Simulation summary

LDA (VWN) run on Sc2Te3 [R-3m] (remark: doubtful: the gap is so narrow that the bands may be crossed or inverted) finished: calculated energy gap = 0.10 eV
revPBE run on ordered GaP0.5Sb0.5 [P4/mmm], in the In2PSb lattice finished: calculated energy gap = 0.00 eV
DFT (LDA) run on TaNbS2Se2, sheet finished: calculated energy gap = 0.00 eV
GW (G0W0@PBEsol) run on HgZn2SeTe2 [P3m1], +4.5% biaxial strain in the (10-10) plane (remark: doubtful: the gap is so narrow that the bands may be crossed or inverted) finished: calculated energy gap = 0.10 eV